DFT results

Q: What does PBE0-D3(BJ)/SMD//B3LYP-D4 with no outer waters give for the aqueous equilibrium [Ni(H2O)6]²⁺ + CO3²⁻ ⇌ [Ni(CO3)(H2O)4] + 2 H2O (ligand, in any protonation state: carbonate) (remark: the same calculation in ωB97M-V/SMD missed its lab check; the method's mean absolute error on like measurements is 8.8 log units)?
A: The log10 K$_{assoc}$ at T = 25 °C is 17.7.

Task: estimate the RPBE//rev-vdW-DF2 result for (CH3)2NNH2* dissociation into N(CH3)2* and NH2* on N-precovered Rh(111) (6.0 N/nm²) (in-plane cell area 1.01 nm²) (remark: not checked against measurements; the layer has a lower arrangement that the search missed).
Answer: energy of reaction with all species adsorbed separately -0.24 eV